Calculated properties

With LAK on r²SCAN geometries, we obtain for an O atom (bonded to 1 In and 3 Zn; 3.79 Å from the defect) at interstitial H (charge -1; as a hydroxyl; nearest metals Zn at 2.4 Å, Zn at 2.5 Å, In at 2.6 Å, In at 2.6 Å and In at 3.1 Å) in a-InGaZnO (In:Ga:Zn = 5:1:6) (remark: such values missed their lab check; a learned potential made the glass; it may ionize in a larger cell; metals trap two of the electrons, and in HSE06 such forms are almost never as stable as charge +1; includes a lasting rearrangement of the glass) a ¹⁷O quadrupole coupling constant (C_Q) of -1.69 MHz. With LAK on r²SCAN geometries, we obtain for an O atom (bonded to 2 Ga and 1 Zn; 3.49 Å from the defect) at an O vacancy (charge 0; the missing O was bonded to 3 In and 1 Ga; nearest metals In at 1.5 Å, In at 2.1 Å, In at 2.4 Å, Ga at 2.8 Å and In at 3.7 Å) in a-InGaZnO4 model prepared by cooling at 270 K/ps (remark: such values missed their lab check; a learned potential made the glass) a ¹⁷O quadrupole coupling constant (C_Q) of 3.49 MHz. With HSE06 on r²SCAN geometries, we obtain for an O atom (bonded to 2 In, 1 Ga and 1 Zn at 1.92 to 2.20 Å) in a-InGaZnO (In:Ga:Zn = 4:2:3) (undefected host, quenched structure no. 1) (remark: such values missed their lab check; a learned potential made the glass) a ¹⁷O quadrupole coupling constant (C_Q) of 2.06 MHz. With r²SCAN, we obtain for an O atom (bonded to 1 Ga and 2 Zn at 1.83 to 1.91 Å) in a-InGaZnO (In:Ga:Zn = 2:2:1) (undefected host, quenched structure no. 6) (remark: such values missed their lab check; a learned potential made the glass) a ¹⁷O quadrupole coupling constant (C_Q) of 5.04 MHz and a quadrupolar asymmetry of 0.19. Calculations on an O atom (bonded to 2 In and 2 Zn; 3.78 Å from the defect) at an O vacancy holding two H (charge +2; as one H on metal and a hydroxyl; the missing O was bonded to 1 In and 3 Zn; nearest metals Zn at 2.0 Å, Zn at 2.0 Å, In at 2.1 Å, Zn at 2.4 Å and Zn at 3.6 Å) in a-InGaZnO (In:Ga:Zn = 1:1:2) with HSE06 on r²SCAN geometries (remark: such values missed their lab check; a learned potential made the glass) yield a ¹⁷O quadrupole coupling constant (C_Q) of 1.92 MHz. With LAK on r²SCAN geometries, we obtain for an O atom (bonded to 1 In, 1 Ga and 1 Zn; 2.78 Å from the defect) at an O vacancy holding two H (charge 0; as two H on metals; the missing O was bonded to 2 Ga and 1 Zn; nearest metals Ga at 1.9 Å, Ga at 2.0 Å, Zn at 2.2 Å, Ga at 3.1 Å and Ga at 3.2 Å) in a-InGaZnO (In:Ga:Zn = 1:3:2) (remark: such values missed their lab check; a learned potential made the glass) a ¹⁷O quadrupole coupling constant (C_Q) of 4.25 MHz. Calculations on an O atom (bonded to 3 In and 1 Ga; 3.22 Å from the defect) at an O vacancy (charge 0; the missing O was bonded to 3 In and 1 Ga; nearest metals Ga at 1.6 Å, In at 1.9 Å, In at 2.4 Å, In at 2.5 Å and In at 3.7 Å) in amorphous In-Ga-O with In:Ga = 3:1 with HSE06 on r²SCAN geometries (remark: such values missed their lab check; a learned potential made the glass) yield a ¹⁷O quadrupole coupling constant (C_Q) of -2.45 MHz. Calculations on an O atom (bonded to 2 In and 2 Zn; 2.77 Å from the defect) at an O vacancy holding two H (charge 0; as two H on metals; the missing O was bonded to 1 In and 3 Zn; nearest metals Zn at 1.9 Å, Zn at 2.1 Å, Zn at 2.2 Å, In at 2.3 Å and Zn at 3.0 Å) in amorphous In-Zn oxide (In:Zn = 1:3) with HSE06 on r²SCAN geometries (remark: such values missed their lab check; a learned potential made the glass) yield a ¹⁷O quadrupole coupling constant (C_Q) of 1.79 MHz. Calculations on an O atom (bonded to 1 In and 3 Zn; 2.80 Å from the defect) at an O vacancy (charge +2; the missing O was bonded to 1 In, 1 Ga and 2 Zn; nearest metals Ga at 1.9 Å, In at 2.4 Å, Zn at 2.4 Å, Zn at 2.9 Å and Zn at 3.0 Å) in a-InGaZnO (In:Ga:Zn = 3:1:2) with HSE06 on r²SCAN geometries (remark: such values missed their lab check; a learned potential made the glass; includes a lasting rearrangement of the glass) yield a ¹⁷O quadrupole coupling constant (C_Q) of -2.76 MHz. With HSE06 on r²SCAN geometries, we obtain for an O atom (bonded to 2 In and 1 Zn at 2.00 to 2.12 Å) in a-InGaZnO (In:Ga:Zn = 2:1:1) (undefected host, quenched structure no. 5) (remark: such values missed their lab check; a learned potential made the glass) a ¹⁷O quadrupole coupling constant (C_Q) of 6.32 MHz. With r²SCAN, we obtain for an O atom (bonded to 3 Ga; 2.67 Å from the defect) at an O vacancy holding one H (charge -1; as H on metal; the missing O was bonded to 2 Ga and 2 Zn; nearest metals Ga at 1.1 Å, Ga at 1.7 Å, Zn at 2.5 Å, Ga at 3.2 Å and Zn at 3.4 Å) in amorphous Ga-Zn-O with Ga:Zn = 2:1 (remark: such values missed their lab check; a learned potential made the glass; metals trap two of the electrons, and in HSE06 such forms are almost never as stable as charge +1; includes a lasting rearrangement of the glass) a ¹⁷O quadrupole coupling constant (C_Q) of 6.19 MHz and a quadrupolar asymmetry of 0.12. With LAK on r²SCAN geometries, we obtain for an O atom (bonded to 2 Ga and 1 Zn; to 3 Ga without the defect; 3.89 Å from the defect) at interstitial H (charge +1; as a hydroxyl; nearest metals Ga at 2.5 Å, Ga at 2.5 Å, Zn at 2.5 Å, Zn at 2.5 Å and Ga at 2.6 Å) in amorphous Ga-Zn oxide (Ga:Zn = 5:1) (remark: such values missed their lab check; a learned potential made the glass; includes a lasting rearrangement of the glass; the sign means little, as η is near 1) a ¹⁷O quadrupole coupling constant (C_Q) of -4.72 MHz.